Calculated properties

At the DFT-r2SCAN level, tetragonal Y-Rh-Ga compound Y₃Rh₂Ga [P4/mmm, no. 123] shows a closest Y–Rh contact distance of 2.96 Å and a closest Y–Ga contact distance of 3.08 Å.
At the DFT-r2SCAN level, M-fergusonite TbNbO₄ shows a bulk elastic modulus of 153 GPa.
At the DFT-r2SCAN level, cubic Zr-Mn-Cu compound ZrMnCu₄ [F-43m, no. 216] shows an imaginary part of the interband dielectric function at 3 eV of 13 and an imaginary part of the interband dielectric function at 5 eV of 8.4.
According to r2SCAN+rVV10, rhombohedral HgGeI₂ [R3m, no. 160] has a density of states effective mass for electrons of 0.33 m₀, an effective density of states at the conduction band edge at 300 K of 4.7e+18 per cm³, an energy difference between the first and second conduction bands of 0.37 eV, a hole mass of 0.84 m₀, a density-of-states mass md* for holes of 1.5 m₀ and an effective DOS Nv (T = 300 K) of 4.7e+19 per cm³.